Calculated properties

Ir(CH2CCH2)_ads → Ir_ads + CH2CCH2_ads on iridium (111) by r2SCAN+rVV10//rev-vdW-DF2 (remark: this method puts whole depositions too far uphill) => reaction energy (each species adsorbed separately) 0.12 eV
elementary step CH3C(C)CH3* + * → CH3C(C)CH2* + H* on Mo5Si3(110) with Si termination by RPBE//rev-vdW-DF2 (remark: not checked against measurements) => reaction energy (each species adsorbed separately) 0.14 eV
CH2NH(ads) → CHNH(ads) + H(ads) on NiSi(010) (Ni/Si termination, b < a < c) by r2SCAN+rVV10//rev-vdW-DF2 (remark: not checked against measurements) => reaction energy (each species adsorbed separately) 0.29 eV
bond scission of adsorbed CH3CH(C)NCHC that gives CH3C(C)NCHC* and H* on nickel (111) by rev-vdW-DF2 (remark: not checked against measurements) => reaction energy (each species adsorbed separately) -0.48 eV
AlClF* → AlF* + Cl* step on the Al-terminated γ-TiAl(110) slab by RPBE//rev-vdW-DF2 (remark: this method puts whole depositions too far uphill) => reaction energy (each species adsorbed separately) 0.39 eV
bond scission of adsorbed BBr2 that gives BBr* and Br* on molybdenum (321) by rev-vdW-DF2 (remark: not checked against measurements) => reaction energy (each species adsorbed separately) -1.94 eV
the reaction CH2NCH* → CH2N* + CH* on Si-terminated tetragonal WSi2(112) by rev-vdW-DF2 (remark: not checked against measurements; the surface itself rearranges) => reaction energy (each species adsorbed separately) -0.66 eV
α-cristobalite SiO2(101) with single silanols (one OH per surface Si) at 4.9 per nm², reaction O-Zr(C5H5)(NMe2)2* + O3 → O-Zr(C5H5)(NMe2)(NMeCH2-OOOH)* (oxidant's insertion; following O-H* + ZrCp(NMe2)3 → O-Zr(C5H5)(NMe2)2* + HNMe2; the grafted Zr is bonded to one O of the surface), lateral cell area of 1.63 nm² by r2SCAN+rVV10 (remark: not checked against measurements) => reaction energy (from the separated reactants to the product) -2.19 eV, reaction energy (from the separated reactants to the product, at the best site found) -2.65 eV
elementary step Al(CH3)2Br* + * → Al(CH3)2* + Br* on Al3Ti(110) with Al termination by r2SCAN+rVV10//rev-vdW-DF2 (remark: this method puts whole depositions too far uphill; an adsorbate has partly split) => reaction energy (each species adsorbed separately) -0.09 eV
reaction star-C4* → CCC* + C* on Si-terminated PtSi(011) (axes b < a < c), star-C4: three bare carbon atoms around a fourth by r2SCAN+rVV10//rev-vdW-DF2 (remark: not checked against measurements; the surface itself rearranges) => reaction energy (each species adsorbed separately) -0.86 eV
reaction O2* → 2 O* on Ru(0001) precovered with 2.9 tmm per nm², 1.02 nm² cell, tmm: trimethylenemethane by rev-vdW-DF2 (remark: not checked against measurements; an adsorbed state may be short-lived) => reaction energy (each species adsorbed separately) -3.52 eV
NH3* → NH2* + H* on Al/Rh-terminated RhAl(110) by rev-vdW-DF2 (remark: not checked against measurements) => reaction energy (each species adsorbed separately) -0.12 eV
AlH2(N(CH3)2)* → AlH2* + N(CH3)2* on the Al-terminated Al3Ta(110) surface by rev-vdW-DF2 (remark: this method puts whole depositions too far uphill) => reaction energy (each species adsorbed separately) 0.56 eV
surface decomposition of CH2NH2* to CHNH2* + H* on the Al termination of θ-CuAl2(001) by optB88-vdW//rev-vdW-DF2 (remark: not checked against measurements) => reaction energy (each species adsorbed separately) -0.11 eV
fluorinated w-ZnO(10-10) (11.9 F/nm²), ligand transfer F* + SOCl2 → Cl* + SOFCl, which hands Cl to a top Zn atom (originally bonded to 4 F and 1 O), A = 1.34 nm² per surface cell by RPBE//r2SCAN+rVV10 (remark: not checked against measurements; the product has a lower form; the surface is metastable, as it has a lower form) => reaction energy (from the separated reactants to the separated products) 1.12 eV, desorption energy of the gaseous product -0.31 eV
amorphous HfO2 surface bearing 6.7 OH groups per nm², reaction O-H* + HfCp(NMe2)3 → O-Hf(C5H5)(NMe2)2* + HNMe2 (HfCp(NMe2)3 = (cyclopentadienyl)tris(dimethylamido)hafnium) at a full inhibitor layer of pyrrole (bound by pyrrole + OH* → C4H4N* + H2O; 3.3 per nm²), slab cell with a surface area of 1.19 nm² by HSE06-D3(BJ)//r2SCAN+rVV10 (remark: not checked against measurements; a surface atom is drawn up, over an unknown barrier; one patch of a glass that a learned potential made; other bonds change too) => reaction energy (from the separated reactants to the adsorbed products) -0.28 eV, reaction energy (from the separated reactants to the separated products) -0.34 eV